First-principles data

[r2SCAN+rVV10] Cs2SrBr2Cl2 in I4/mmm, no. 139: density = 3.45 g/cm³, energy above competing phases = 29 meV/atom, cohesive energy = 3.71 eV/atom
[DFT (PBE)] Cs2ZrTe3 in Cmcm, no. 63: volume = 46.8 Å³ per atom